Computed values

compound & space group & system & functional & result \\
\hline
Cu2BSe3 & Cmc21 & (100) surface, 11.0 Å film & GGA-PBEsol & E_surf 0.38 J/m2 \\
WRh & P4/mmm & (110) surface, 11.6 Å film & GGA-PBEsol & vacuum work function 4.64 eV \\